When a layer of atomic O on the Pt(111) surface (4.2 O atoms/nm²) is calculated with BEEF-vdW on rescaled rev-vdW-DF2 geometries (remark: the same calculation in rev-vdW-DF2 missed its lab check on pure metals), the integral adsorption energy per O atom relative to gaseous H2O − H2, negative if exothermic is 1.38 eV.